DFT results

DFT-HSE06 predicts that MgAg2ZrSe4 in I-42m (remark: without LO-TO splitting) has a maximum zone-center phonon frequency (no LO-TO splitting) of 267 cm-1.
DFT-PBEsol predicts that Rb2AuF in Cmcm has a softest optical mode frequency at q = 0 (negative if unstable) of -62.46 cm-1.
DFT-HSE06 predicts that Bi$_3$SbNb$_4$O$_{16}$ in P1 (remark: doubtful: it includes the strain energy of another functional's geometry) has a ΔH$_{mix}$ relative to BiNbO$_4$ (P$\bar{1}$) and SbNbO$_4$ (P$\bar{1}$) of -1.828 meV per atom.
TASK gives wurtzite BeS (+0.75% isotropic strain within the (11$\bar{2}$0) plane) a calculated energy gap of 4.86 eV. Measurements on unstrained BeS (F-43m) find a band gap of 5.5 eV.
DFT-r2SCAN predicts that Zn$_2$AlBiO$_6$ in R3 (remark: doubtful) has a hole effective mass (harmonic mean over directions) of 2.314 m0.
DFT-r2SCAN gives YTi$_2$Ru$_3$ in P4/mmm an enthalpy of formation of -0.63 eV/atom.
Stillinger-Weber (force field) gives Zn4SSeTe2 in P-42m a bulk modulus K of 82 GPa.
MACE-MPA-0+D3(BJ) (machine-learned potential) predicts that Li$_2$GeO$_3$ in Cc has a bulk modulus K of 78 GPa.
rVV10 gives ZrTiTe$_4$ in C2/m a softest optical mode frequency at q = 0 (negative if unstable) of 46.94 cm-1.
PET-MAD-S 1.6+D3(BJ) (machine-learned potential) predicts that In$_5$PAs$_3$Sb in Imm2 has a softest optical mode frequency at q = 0 (negative if unstable) of 38.70 cm-1, an average κ$_L$ at room temperature of 12.53 W m-1 K-1 and a direction-averaged lattice contribution to the thermal conductivity at room temperature with every element isotopically pure of 12.56 W m-1 K-1.
WC predicts that Cd2Hg4STe5 in P3m1 has a calculated energy gap of 0.00 eV.
DFT-PBEsol predicts that HfZr4WN6 in P3m1 (remark: doubtful) has a 300 K lattice-scattering resistivity in the basal plane of 92.57 μΩ cm, a phonon-limited resistivity along the c axis at room temperature of 76.88 μΩ cm, an electron-phonon coupling parameter of 0.413 and an electron MFP at room temperature of 6.185 nm.